Calculated properties

formula; functional; nearest surface Ir distance from adsorbate Al [angstrom]; shortest aluminum-aluminum bond from adsorbate to surface [angstrom]; nearest surface Ir distance from adsorbate C [angstrom]; nearest surface Al distance from adsorbate C [angstrom]; nearest surface Ir distance from adsorbate Cl [angstrom]; d_max(Al-C) within the adsorbate [angstrom]
Al(CH3)3Cl adsorbate on the Al/Ir-terminated IrAl(110) facet; rev-vdW-DF2; 2.69; 3.02; 2.24; 2.47; 2.47; 2.52